Calculated properties

1. adsorbate-free W (110) facet, surface W atom (bonded to 10 W, and to P of the adsorbate; 0.1 Å above the adsorbate-free surface's top heavy atom) beside intact adsorbed PH3, coverage 0.88 × 10¹⁴ cm⁻²: RPBE ΔSCF on r²SCAN+rVV10 geometries (remark: its lab check passed, but had no case like this; at best metastable, as a reacted form is lower) core-level W 4f7/2 binding energy (from the Fermi level, calibrated to one measured line) 31.01 eV, core-level W 4f7/2 binding-energy shift (relative to the substrate's own line) -0.38 eV